Formula; Space group; System; Functional; Remark; Substitutional energy [eV]
MoW4Nb2Ta; Pmmm; Zr_Nb, 1/8 substitution; N12; doubtful: it includes the strain energy of another functional's geometry; 0.65
Hf3Ba4S10; I4/mmm; Bi_Hf (site 2 of 2), 1/6 substitution; mBEEF; doubtful: it includes the strain energy of another functional's geometry; 6.07
hexagonal digallium trisulfide; -; I_S (site 3 of 3), 1/18 substitution; DFT-LDA; doubtful: it includes the strain energy of another functional's geometry; 1.45
AgHg2GaTe4; I-42m; Sb substituting for Te, 1 in 16; WC; doubtful: it includes the strain energy of another functional's geometry; 0.81